First-principles data

r2SCAN predicts that Pd2RuIrGe2 (P-6m2, No. 187) has a calculated VBM–CBM gap of 0.00 eV. PBEsol predicts that WMo2C3 (P-6m2) (at 6 GPa) has a calculated VBM–CBM gap of 0.00 eV. PBEsol predicts that ordered Ta1.5Nb1.5Si (R32, No. 155) has a calculated VBM–CBM gap of 0.00 eV. PBEsol predicts that PbGe7 (Pmm2, No. 25) has an electronic DOS in a window of about ±0.2 eV centered on the Fermi energy of 0.079 states/eV per atom. PBEsol gives ordered AlP0.25As0.75 (Amm2, No. 38) (remark: doubtful) a static dielectric constant of 11.3. LDA gives LaPd2As2 (I4/mmm) (+1% biaxial strain in the (001) plane) a lowest zone-center optical phonon frequency (negative if imaginary) of 13.95 1/cm. PBEsol predicts that BC2N (P2221, No. 17) (-1.6% biaxial strain in the (010) plane) has a cell parameter a of 3.524 angstrom, a cell length b of 3.651 angstrom, a c of 3.530 angstrom, a mass per unit volume of 3.571 g/cm3, a mean nearest-neighbour distance of 1.533 angstrom and a minimum first-shell distance around N of 1.533 angstrom. PET-OMat-S (machine-learned potential) predicts that TaNbCN (Pmm2, No. 25) (+3% uniaxial strain along [010], other dimensions held) has an E(ε) − E(0) of 15.91 meV per atom and a longitudinal stress in uniaxial tension (+) or compression (−) of 14.98 GPa.